Compound & Symmetry & Case & Functional & Remark & Result \\
\hline
monolayer of MoS2 & - & one impact of a neutral 25 eV F atom, incident along the normal, aimed at a point 0.1 Å from the highest Mo atom, on a line that passes 1.77 Å from S at the top and 1.80 Å from S at the top, slab at 0 K & r²SCAN molecular dynamics & one trajectory, not a mean & maximum depth d$_{max}$ of F below the topmost host atom (negative above it) 0.34 Å; smallest projectile–Mo internuclear distance during the collision 1.29 Å; smallest projectile–S internuclear distance during the collision 1.78 Å; highest single-atom sulfur recoil energy in the target 2.51 eV; highest single-atom molybdenum recoil energy in the target 8.87 eV \\
silanol-terminated SiO$_{2}$ (α-cristobalite, (101) face) with 4.9 single ≡Si–OH sites per nm² & - & surface O atom (bonded to H and Si, and to Zr of the adsorbate; donating an H bond to O; 0.1 Å above the adsorbate-free surface's top heavy atom) beside the adsorbed product of the step O-Zr(NMe2)3* + O3 → O-Zr(NMe2)2(NMeCH2-OOOH)* (earlier: Zr(NMe2)4 binds at O-H and loses NMe2 as HNMe2), coverage 0.61 per nm² & r²SCAN+rVV10 & the product may have lower forms & O-H bond distance 0.99 Å; O-Si bond distance 1.64 Å; bond length between surface O and adsorbate Zr 2.47 Å; H-to-acceptor separation in the H bond donated to oxygen 1.70 Å \\
bare Cu(110) & - & band of the antisymmetric N-C stretch of CH3 bonded to N (mixed with the rock of CH3 bonded to N; one mode per cell) at the reacting site after the step SiMe3(NMe2) → SiMe3* + NMe2*, 1.1 nm² cell & r²SCAN+rVV10 & such values missed their lab check in r2SCAN+rVV10; the product may have lower forms & harmonic normal-mode frequency 1143 cm^-1 \\
second intermediate in the aqueous cleavage of the Si-O bond of Si(CH3)F2-OSiH3 (a cluster model of a low-k organosilicate) by water (helped by H3PO4) & - & 3 further explicit waters, etchant at 1 mol/L, associative path; at this point: adduct & B3LYP-D4/C-PCM & - & d(Si–O) for the bond to the leaving group 1.833 Å \\
pristine Ir(111) & - & ordered monolayer of the phosphonic acid C12H27O3P (R-PO(OH)2 → RPO3* + H2, R = dodecyl), 3.93 molecules per nm², 1 per cell & BEEF-vdW on rev-vdW-DF2 geometries & not checked against measurements; a thicker slab probably binds a little more strongly & energy of reaction per attached molecule starting from the unfunctionalised substrate and the gas (negative if downhill) -1.15 eV \\
bilayer of GaSe-type GaInS2 (S-Ga-In-S from the bottom) in AbbA AccA stacking & - & sites lettered from the bottom, anions in capitals & LDA & not checked against measurements & energy difference from the AbbA BaaB stacking 59.44 meV per unit cell; interlayer distance between facing atomic planes 3.636 Å; electrostatic potential difference (vacuum above minus vacuum below) -705.8 mV \\
the reaction Ru(C2H5)Cp(CO)2* → Ru(C2H5)Cp(CO)* + CO* on Ru(10-15) precovered with 8.9 O per nm² & - & 1.69 nm² cell & optB88-vdW//rev-vdW-DF2 & the same calculation in rev-vdW-DF2 missed its lab check on clean surfaces' barriers; the layer has a lower arrangement that the search missed; the barrier may be too high, as the path starts above the reactants' lowest state; the layer rearranges into a higher form than its reference, and a lower one may exist; the search may have missed a lower arrangement of the layer; it binds differently on the clean surface & ΔE$_{TS}$ relative to the clean surface (gas-phase reference for both) 1.70 eV \\
ordered Ga$_{0.75}$Al$_{0.25}$P & P$\bar{4}$3m & copper interstitial defect (Cu$_{\mathrm{i}}$), an ordered alloy, with the pure elements as reservoirs & r²SCAN with HSE06 band edges & a lower state may be missing; not checked against measurements & formation energy ΔE$_{f}$ with the Fermi level at the center of the bandgap 1.55 eV; energetically most favorable charge state, Fermi level halfway between VBM and CBM 1 e \\
θ-Al$_{2}$O$_{3}$ & - & fluorine-hafnium pair (F$_{\mathrm{O}}$–Hf$_{\mathrm{Al}}$), charge -1, spin 1/2, on the O site with 3 Al at a mean 1.83 Å and the Al site with 6 O at a mean 1.93 Å, about C1 symmetry & HSE06 & - & total aluminum spin population 0.28 electrons; total fluorine spin population 0.05 electrons; total hafnium spin population 0.44 electrons; total oxygen spin population 0.22 electrons \\
HfO$_{2}$ & Pca2$_{1}$ & substitutional titanium on the hafnium site (Ti$_{\mathrm{Hf}}$), charge -2, spin 1, about C1 symmetry, nucleus: Hf with 7 O at 2.04 to 2.23 Å, 3.88 Å from the atom with the most spin & r²SCAN on HSE06 geometries & the electron may be partly the host's own & spin-up minus spin-down electron count in the atom's Voronoi cell 0.006 electrons \\
Si_Ga substituent at a Ga dangling-bond site with three N back-bonds near the SiO$_{2}$/polar-Al$_{0.25}$Ga$_{0.75}$N interfaces & - & 0.5 Å into the Al0.25Ga0.75N from interface 1, the metal face, (0001), of Al0.25Ga0.75N against SiO2 & HSE06 & one site in one model; shallow levels aren't counted; a nearby site is lower; a lower state of another sort isn't counted; the carrier is trapped on other atoms nearby & equilibrium charge state with E$_{F}$ = E$_{VBM}$ of Al$_{0.25}$Ga$_{0.75}$N 2 e; stable charge state at the CBM of Al$_{0.25}$Ga$_{0.75}$N -1 e \\
ZrN & Fm$\bar{3}$m & helium interstitial migration & r²SCAN+rVV10 on rescaled r²SCAN geometries & not checked against measurements & classical energy barrier to three-dimensional migration (no ZPE) 1.08 eV; ZPE-corrected 3D migration barrier (ZPE from r2SCAN) 1.07 eV \\
Ti$_{3}$SiC$_{2}$ & P6$_{3}$/mmc & substitutional cadmium on the carbon site (Cd$_{\mathrm{C}}$) & PBEsol on r²SCAN geometries & not checked against measurements & defect formation energy of dissolved Cd, carbon chemical potential from diamond, Cd from its bulk 7.21 eV \\
MgO & Fm$\bar{3}$m & sulfur-vacancy pair (S$_{\mathrm{O}}$–V$_{\mathrm{O}}$), in the lowest form on its migration path & r2SCAN & not checked against measurements & min eig(P$_{ij}$), elastic dipole tensor, q = +2, E$_{F}$ − E$_{VBM}$ = 0 (positive for expansion) 19.7 eV; elastic dipole P$_{mid}$ (intermediate eigenvalue, positive for outward expansion of the crystal), charge +2, E$_{F}$ = VBM 24.4 eV; largest elastic dipole eigenvalue at charge +2, Fermi energy at the valence-band maximum (positive if the lattice expands) 27.1 eV \\
pristine Mo(110) & - & C atom (in C4H11NSi; bonded to 2 H, N and C) of reacted SiH3(NEt2) (split into C4H11NSi (on Mo) and 2 × H (on Mo)), coverage 0.89 per nm² & r²SCAN ΔSCF on r²SCAN+rVV10 geometries & its lab check passed, but had no case like this; other products may be lower & BE(C 1s) relative to the Fermi edge with single-line experimental calibration 285.87 eV \\
bare GaN(10-10) & - & N atom (bonded to 2 C and Si, and to Ga of the surface) of intact adsorbed SiH3(NiPr2), coverage 1.01 per nm² & PBEsol ΔSCF on r²SCAN+rVV10 geometries & its lab check passed, but had no case like this; at best metastable, as a reacted form is lower & BE(N 1s) relative to E$_{vac}$ of the surface prior to adsorption (single-line experimental calibration) 404.67 eV; N 1s binding energy shift relative to the substrate peak 2.59 eV \\